Ti$_{4}$Ta$_{3}$ (space group P2$_{1}$/m) was studied in r2SCAN, where its magnetic moment per atom equals 0.00 μB per atom.